First-principles data

Si2N2O (amorphous), reaction Si-N + NH3 → Si-NH2 + H-N of one molecule with one Si-N bond, cleavage of one typical 1.69 Å bond between the attacked Si (bonded to 1 O, 3 N) and N (bonded to 3 Si, at 90° and 156° to the cleaved bond) | PBE0-D3(BJ) on r²SCAN+rVV10 geometries (remark: barely checked against measurements; a learned potential made the glass; probably about 0.2 eV too low, to judge by coupled cluster on molecules; the attacked bond doesn't fully break; a higher saddle may lie on the way) | ΔE‡ (relative to the separated gas molecule and glass) 2.36 eV | activation energy relative to the molecule's lowest-energy state next to the bond 1.54 eV
SiBr4 on Si-terminated TiSi(210) (b < c < a setting) | RPBE//rev-vdW-DF2 (remark: the same calculation in rev-vdW-DF2 missed its lab check) | E_ads (negative if bound) 0.19 eV | formation energy referenced to gas-phase HBr, SiH4 and H2 -2.45 eV